DFT results

Calculations on an O atom (bonded to 1 Ga and 2 Zn; to 1 Ga and 3 Zn without the defect; 3.55 Å from the defect) at interstitial H (charge -1; as a hydroxyl; nearest metals In at 2.3 Å, Ga at 2.5 Å, Ga at 2.6 Å, Ga at 2.7 Å and Zn at 3.0 Å) in amorphous indium gallium zinc oxide with an atomic ratio of In:Ga:Zn = 2:3:1 with LAK on r2SCAN geometries (remark: such values missed their lab check; a learned potential made the glass; metals trap two of the electrons, and in HSE06 such forms are almost never as stable as charge +1; includes a lasting rearrangement of the glass) yield a quadrupole coupling C_Q of ¹⁷O of 4.13 MHz.
Calculations on an O atom (bonded to 2 Ga and 1 Zn; 3.68 Å from the defect) at an O vacancy holding one H (charge -1; as H on metal; the missing O was bonded to 2 Ga and 2 Zn; nearest metals Zn at 1.6 Å, Ga at 1.8 Å, Ga at 2.1 Å, Zn at 2.2 Å and Ga at 3.2 Å) in amorphous Ga-Zn mixed oxide with a molar Ga-to-Zn ratio of 5:1 with HSE06 on r2SCAN geometries (remark: such values missed their lab check; a learned potential made the glass; metals trap two of the electrons) yield a quadrupole coupling C_Q of ¹⁷O of 5.53 MHz.
Calculations on an O atom (bonded to 2 In and 1 Ga; 2.77 Å from the defect) at an O vacancy holding one H (charge +1; as H on metal; the missing O was bonded to 3 Ga; nearest metals Ga at 2.0 Å, Ga at 2.1 Å, Ga at 2.2 Å, In at 3.5 Å and In at 3.7 Å) in amorphous In-Ga mixed oxide with a molar In-to-Ga ratio of 1:5 with r²SCAN (remark: such values missed their lab check; a learned potential made the glass) yield a quadrupole coupling C_Q of ¹⁷O of 5.35 MHz and a field-gradient asymmetry η of 0.89.